Zr(NMe2)4 adsorbed on hydroxylated hexagonal La2O3(0001), with 10.0 OH per nm², intact molecule, surface coverage 0.83 nm^-2 | rev-vdW-DF2//r²SCAN+rVV10 (remark: not checked against measurements; one of several forms of this termination; the surface is metastable, as it has a lower form) | binding energy to the surface (negative if bound) -1.72 eV